{"compound": "CaAu2Ge2", "space_group": "I4/mmm", "method": "DFT (r2SCAN)", "average Bader volume per Ca atom [Å3]": 14.3, "average Bader volume per Au atom [Å3]": 26.2, "average Bader volume per Ge atom [Å3]": 18.7}
{"compound": "orthorhombic La₃Pd₂Sn₂", "space_group": "Pbcm", "method": "DFT (r2SCAN)", "saturation magnetic polarisation Js [T]": 0.052, "spin polarization at EF [%]": 30}
{"compound": "Co2PdS4", "space_group": "Fd-3m", "method": "DFT (r2SCAN)", "formation energy from the elements [eV atom⁻¹]": -0.47}
{"compound": "BaAg6Cl12", "space_group": "R-3", "method": "r2SCAN+rVV10", "formation energy from the elements [eV atom⁻¹]": -0.97}